First-principles data

Crystal; Case; Theory; Remark; s-projected atomic spin population (PAW sphere) [electrons]; α minus β p-electron population in the atom's PAW sphere [electrons]
amorphous InGaZnO₄ cooled from the melt at 3 K/ps; "O atom (neighbours Ga at 1.85 Å (which has 4 O), Ga at 1.96 Å (4 O), In at 2.17 Å (6 O); 2.79 Å from the defect) at an O vacancy (charge +1; the missing O was bonded to 1 Ga and 2 Zn; nearest metals Ga at 1.5 Å, Zn at 2.0 Å, Zn at 2.0 Å, Ga at 2.9 Å and Ga at 3.0 Å)"; HSE06 on r²SCAN geometries; "a learned potential made the glass; this form is never the stable one in HSE06"; 0.004; 0.048